Simulation summary

LDA run on alpha-NaFeO2-type SrHfN2 in R-3m, -2% biaxial strain in the (0001) plane finished: strain energy per atom = 14.23 meV per atom, average in-plane stress (tensile positive) = -8.576 GPa